First-principles data

InGaZnO₄ (amorphous, quench rate = 270 K/ps), 10 non-hydroxyl O atoms (those within 4 Å of the defect) at interstitial H (charge -1; as a hydroxyl; nearest metals Ga at 2.6 Å, Zn at 2.6 Å, Ga at 2.7 Å, Zn at 2.7 Å and In at 3.0 Å)
functional: DFT-r2SCAN
remark: not checked against measurements; a learned potential made the glass; it may ionize in a larger cell; metals trap two of the electrons, and in HSE06 such forms are almost never as stable as charge +1; includes a lasting rearrangement of the glass; without the cell's charged background, about 0.2 eV higher per unit of positive charge
initial-state contribution to the mean oxygen 1s binding-energy shift from the same atoms in the absence of the defect: -0.13 eV